First-principles data

Calculations on the N_O-Va_Mg associate in B1 MgO (charge 0, spin 1/2, about Cs symmetry, nucleus: Mg with 5 O at 2.00 to 2.15 Å, 2.55 Å from the atom with the most spin) with HSE06 hybrid DFT (remark: this charge is never the stable one) yield a ²⁵Mg quadrupolar coupling constant C_Q of 10.8 MHz, an electric field gradient asymmetry parameter of 0.29 and a spin-up minus spin-down electron count in the atom's Voronoi cell of 0.006 electrons.